{"compound": "substitutional B (Si site) at the (011) twin boundary of NiSi in the MnP structure", "system": "1.51 at/nm² of solute", "method": "RPBE", "remark": "not checked against measurements", "E_seg at the most stable site vs. the same site type in bulk NiSi (negative if bound) [eV]": -0.18}